Calculated properties

compound & space group & system & theory & result \\
\hline
inverse Heusler Mn$_{2}$CoSi & - & elements: metals & DFT (r2SCAN) & ΔE for the lowest-energy site swap of two unlike atoms -0.39 eV \\
ScTi$_{2}$Ru$_{4}$Bi & I4/mmm, tetragonal & (321)-oriented surface & DFT (PBEsol) & surface energy γ 2.08 J/m2 \\
orthorhombic La$_{2}$TiO$_{5}$ & - & - & DFT (r2SCAN) & E$_{form}$ -3.68 eV per atom \\
Sr$_{3}$PbS$_{4}$ & R$\bar{3}$m, rhombohedral & - & DFT (r2SCAN) & mass density 4.53 g/cm3; formation energy ΔE$_{cp}$ relative to the most competing phases 14 meV per atom; cohesive energy E$_{c}$ 4.50 eV per atom \\
Y$_{4}$NiTe$_{3}$ & P2/c, monoclinic & - & DFT (r2SCAN) & bulk modulus B$_{0}$ 56 GPa \\
Ba$_{3}$Ca$_{4}$H$_{12}$Br$_{2}$ & P$\bar{6}$, hexagonal & Na-on-Ca substitution & r2SCAN, against HSE06's band edges & donor level below the CBM 1.96 eV; acceptor energy level E$_{A}$ measured from the top of the valence band 2.13 eV; distance of the deepest charge transition level from the closer band edge 1.96 eV \\
Nb3W2Si3C & C2/m & (132) surface & r2SCAN+rVV10 & work function 4.48 eV \\
V$_{2}$W & Cmme, orthorhombic & - & DFT (r2SCAN) & bulk modulus B$_{0}$ 231 GPa \\